Calculated properties

Calculations on Ba2Ti2Fe2As4O [I4/mmm] with r2SCAN yield a distance of the first peak above the first inflection of 0.5 eV.

With r2SCAN, we obtain for orthorhombic thionyl fluoride [No. 29] a distance of the first peak above the first inflection of 0.7 eV.